Compound, Symmetry, Method, Bulk modulus [GPa]
C38H30S2, P-1, r2SCAN+rVV10, 12